1. TiTa2Nb2N5(100) in No. 12, 3.5-Å-thick slab: PBE work function Φ 3.4 eV